HSE06 on r2SCAN geometries gives Mg_Ga at the As core of the 90° Shockley partial dislocation in cubic gallium arsenide [F-43m] (Burgers vector 1/6⟨112⟩, line along ⟨110⟩, glide plane (111), core structure: glide set, with the double-period reconstruction, one defect per 16.0 Å of line) (remark: the same calculation in r2SCAN missed its lab check in Si; includes the potential of a charged line, which depends on the cell) an Eb to the dislocation (Eb > 0 attractive), EF − E_VBM = 0.25 eV of 0.79 eV and an Eb to the dislocation (Eb > 0 attractive), EF − E_VBM = 1.11 eV of 0.79 eV. rev-vdW-DF2 predicts that CH3CH(CH2)NC(CH3)NC(CH2)CH3(ads) → CH3C(CH2)NC(CH3)N(ads) + CH3CHCH2(ads) on Cu(111) (remark: not checked against measurements) has a reaction energy at infinite separation of the adsorbed species of 0.45 eV. harmonic transition-state theory on r2SCAN+rVV10//rev-vdW-DF2 predicts that the reaction RuO2* → RuO* + O* on Ru(0001) precovered with 3.9 CO per nm² (1.02 nm² cell) (remark: the same calculation in rev-vdW-DF2 missed its lab check on clean surfaces' barriers; any barrier to entering the layer is left out) has a log10 of the reactive sticking probability at 300 °C, assuming no blocking by the layer of 0.0. r2SCAN+rVV10 predicts that clean InAs(110) with adsorbed H2S (adsorbed without dissociation, 0.64/nm²) has a d_min(S_ads-In_surf) of 2.77 Å and a largest change in d(S–H) from the free to the adsorbed molecule of 0.024 Å. r2SCAN+rVV10 predicts that polar orthorhombic (Pca21) HfO2 with Ba on 3.12% of the cation sites and compensating vacancies on 1.56% of the O sites ((001) film at -1% biaxial strain, one quasi-random Hf31BaO63 cell, uniform polarization reversal through the tetragonal structure) has a mean anion displacement between the two polarization states, relative to the cations of 0.535 Å and an effective charge of an anion over its travel of -1.99 e. r2SCAN+rVV10 predicts that the ligand transfer F* + HBr → Br* + HF, which hands Br to a top Zn atom (originally bonded to 4 F and 1 O) on fluorinated (10-10) facet of wurtzite-phase ZnO carrying 11.9 F per square nanometre (1.34 nm² surface cell) (remark: the saddle covers only a later part of the step; the surface is metastable, as it has a lower form) has a bromine-zinc distance in the transition-state geometry, for the bond that forms of 3.25 Å, a hydrogen-fluorine distance in the transition-state geometry, for the bond that forms of 0.98 Å, a H-Br separation at the saddle point (bond broken in the reaction) of 2.03 Å, a F-Zn separation at the saddle point (bond broken in the reaction) of 2.46 Å and a lower bound on the barrier's imaginary frequency along the reaction coordinate at the transition state of 29 cm⁻¹. HSE06 ΔSCF on r2SCAN+rVV10 geometries gives a surface Hf atom (bonded to 6 O, and to N of the adsorbate; 3.0 Å below the adsorbate-free surface's top heavy atom) beside reacted Hf(NMe2)4 (turned into C8H25HfN4 (with H from the slab, on Hf and O)) on a-HfO2 functionalized with OH at 6.7 groups/nm² (at a coverage of 0.84/nm²) (remark: its lab check passed, but had no case like this; one small patch, and a learned potential made the glass; its calibration, in a metal, may not carry over; other products may be lower; less sure for a transition metal in a compound) a Hf 4f7/2 core-electron binding energy (CEBE) from the adsorbate-free substrate's vacuum level on a scale anchored to one measured line of 21.03 eV. r²SCAN gives hexagonal LaNiSb (lanthanum nickel antimonide) [P63/mmc] (cell and coordinates from the r²SCAN meta-GGA) a G/A (ballistic) across (0001) of 0.109 ×10¹⁵ S/m², a G/A (ballistic) across (10-10) of 0.216 ×10¹⁵ S/m², a G/A (ballistic) across (11-20) of 0.213 ×10¹⁵ S/m² and a G/A (ballistic) across (10-11) of 0.206 ×10¹⁵ S/m². ωB97M-V/C-PCM//B3LYP-D4 predicts that the aqueous cleavage of the Si-N bond of Si(NHSiH3)2F-NHSiH3 (a cluster model of silicon nitride) by H2SO4 (3 further explicit waters, etchant at 1 mol/L, its parts already together, associative path) (remark: this method missed its lab check; another path, with a much lower barrier, may be taken instead; ωB97M-V's Si-N barriers are far below those from measured etch rates) has an effective activation Gibbs energy at 25 °C (maximum rise above the lowest preceding minimum, reactants included) of 24.6 kJ mol⁻¹ and a common logarithm of the transition-state theory (TST) rate per bond per second with 1 molar pre-associated etchant at 25 °C of 8.5. r2SCAN+rVV10 predicts that a Ta atom (in C8H24N4Ta; bonded to 4 N, and to N of the surface) of the adsorbed product of the step N-H* + Ta(NMe2)5 → N-Ta(NMe2)4* + HNMe2 on NH2/NH-terminated β-Si3N4(0001) with 6.0 NH2 nm⁻² and 6.0 NH nm⁻² (at a coverage of 0.67/nm²) (remark: the product may have lower forms) has a shortest Ta-N bond distance of 2.00 Å, a longest Ta–N bond of 2.10 Å, a d(Ta–N_surf) of 1.99 Å and a z − z(top heavy atom of the adsorbate-free surface) of 2.1 Å. ωB97M-V//ωB97X-D3(BJ) gives the gas-phase ion-pair formation e⁻ + SiF3Cl → SiF3⁺ + Cl⁻ + e⁻ (remark: not checked against measurements) a thermodynamic threshold energy at 0 K of 10.52 eV. HSE06 on r2SCAN+rVV10 geometries predicts that Mg-doped polar orthorhombic Hf0.5Zr0.5O2 (Pca2₁) with Mg on 3.12% of cation sites and charge-compensating vacancies on 1.56% of O sites ((111) thin film, in-plane biaxial strain +2%, one Zr16Hf15MgO63 quasirandom supercell, homogeneous ferroelectric switching along the polar/spacer layer-exchange path) (remark: not checked against measurements; may be too low, as this method's own top may lie elsewhere; another path to the same state is lower) has an activation barrier for ferroelectric switching of 30.3 meV per formula unit. GGA-PBEsol gives wurtzite GaN containing 50 at.% scandium relative to total cations (film orientation (0001), +1% biaxial strain, Ga24Sc24N48 simulation cell, one quasi-random structure) (remark: not checked against measurements) a piezoelectrically stiffened longitudinal sound velocity along the c axis of 6.35 km/s. transition-state theory on rev-vdW-DF2//r2SCAN+rVV10 predicts that the reaction O-H* + Hf(MeCp)2Me(OMe) → O-Hf(MeCp)2(OMe)* + CH4 (Hf(MeCp)2Me(OMe) = methoxo(methyl)bis(methylcyclopentadienyl)hafnium) at a full inhibitor layer of (dimethylamino)trimethylsilane (bound by SiMe3(NMe2) + H* → SiC3H9* + C2H7N; 2.8 per nm²) on amorphous SiO2 with 4.1 OH per 100 Å² of surface (supercell area 1.45 nm², p_gas = 10 Pa) (remark: not checked against measurements; a structure isn't fully relaxed; from a constrained structure, not a true saddle; one patch of a glass that a learned potential made; the slab has a lower form; with estimated vibrations) has a log10(k/s⁻¹) from the adsorbed state at 250 °C of -23.5. PBEsol (partly with r2SCAN force constants) + T-matrix and Boltzmann transport gives interstitial Li in rhombohedral indium gallium zinc oxide [R3m] (modeled as ordered, q = +1 defects at 1E20/cm³, 300 K, single-mode relaxation-time approximation, no phonon scattering by electrons or holes) (remark: the same calculation in r2SCAN missed its lab check on dopants that give free carriers; the defect's scattering is probably a little low; the real, disordered material conducts heat much less well) a phonon frequency f_50 at 50% of the accumulated κph of 1.5 THz and a MFP at the 50% point of the phonon thermal conductivity accumulation function of 240 nm. binary-encounter-Bethe (BEB) theory on Hartree-Fock orbitals with an ωB97M-V threshold gives gaseous RhF2 (name: rhodium difluoride) (remark: not checked against measurements; Hartree-Fock's electronic state may differ from DFT's) a total electron impact ionisation cross-section at 100 eV of 6.22 Å², a total electron impact ionisation cross-section at 200 eV of 5.69 Å², a total electron impact ionisation cross-section at 500 eV of 3.77 Å² and a total electron impact ionisation cross-section at 1000 eV of 2.40 Å². HSE06 on r2SCAN+rVV10 geometries gives Pca2₁ HfO2 with Ga on 12.5% and Nb on 12.5% of the cation sites (cell relaxed to zero stress, single Hf24Ga4Nb4O64 SQS, all units switched together through Pbcm, oxygen penetrating the cation planes) (remark: not checked against measurements) an activation barrier for ferroelectric switching of 173.6 meV per formula unit. DD-r2SCAN gives Cl on P's site in zinc-blende GaP [F-43m] (in its lowest form at each charge) (remark: not checked against measurements) a trace of the relaxation volume tensor for q = +2, EF at the VBM of 12.5 Å^3, a defect relaxation volume in charge state +2 at EF = E_CBM of 6.8 Å^3, a dΔE_f/dε for (001) in-plane biaxial strain (positive in tension), q = +2, εF = 0 at the VBM of -81 meV/% and a linear coefficient of E_f(ε) for uniaxial stress in the [110] direction, ε > 0 in tension, charge state +2, εF at the VBM of -40 meV/%. B3LYP-D4/C-PCM gives the transition state in the aqueous cleavage of the Si-Si bond of SiH2(SiH3)-SiH3 (a cluster model of silicon) by acid hydrolysis with H3O⁺ (3 further explicit waters, etchant at 1 mol/L, direct path with no adduct; at this point: Si-O forms, Si-Si breaks and 2 H transfers) a Si-Si bond distance (bond to the leaving group) of 2.982 Å, an imaginary-mode frequency νi (magnitude) of 908 cm⁻¹, an incipient Si–O bond length of 1.842 Å and an entering group–reaction centre–leaving group angle of 169 deg. r2SCAN+rVV10 gives Ti(OiPr)4 adsorbed on Si0.5Ge0.5(100)-(2×1), with one H on each dimer atom (adsorbed without dissociation, 0.41/nm²) (remark: one random arrangement of the alloy) a surface deformation energy of 0.01 eV, a ΔE_def of the adsorbate of 0.04 eV, an interaction energy of adsorbate and substrate frozen in their adsorbed geometries of -0.81 eV and a nonlocal dispersion contribution to the adsorption energy of -0.59 eV. rev-vdW-DF2 predicts that an antiparallel bilayer of HfS2 sliding from AbC AcB to AbC BaC stacking (under a vertical pressure of 2 GPa, sites lettered from the bottom, anions in capitals) (remark: not checked against measurements) has a unit-cell parameter frozen at the single-layer value of 3.617 Å, a change in the potential step ΔV = V(vacuum above) − V(vacuum below) of -99.2 mV, a switchable out-of-plane polarization P_2D (half the absolute change in dipole per area) of 0.439 pC/m, a 2D elastic stiffness constant C11 of the monolayer of 83.9 N/m and a 2D elastic stiffness constant C12 of the monolayer of 14.4 N/m. rev-vdW-DF2 gives IrF6 adsorbed on Ir(211) (remark: some starts fell apart, so it may be short-lived) a shortest adsorbate-surface Ir-Ir bond length of 2.70 Å, a d_min(F–Ir), adsorbate F to surface Ir of 2.04 Å and a length of the longest Ir-F bond within the adsorbed species of 2.12 Å. optB88-vdW//rev-vdW-DF2 predicts that the reaction Ta(CH3)Cl4* + H* → TaCl4* + CH4* on Al-terminated Al3Ta(110) (remark: the same calculation in rev-vdW-DF2 missed its lab check; a lower minimum lies just before the saddle) has an ETS − EIS, with the reactants adsorbed separately as the initial state of 0.48 eV. LAK on r2SCAN geometries gives the undissociated basal screw dislocation in hexagonal indium nitride [P63mc] (Burgers vector 1/3⟨11-20⟩, line along ⟨11-20⟩, core structure: shuffle set, in the middle of a six-membered ring, dipole array with cores 17 Å apart) (remark: not checked against measurements; the cell has little or no gap, so it may not be converged) an E/L (core + elastic) of 0.935 eV/Å.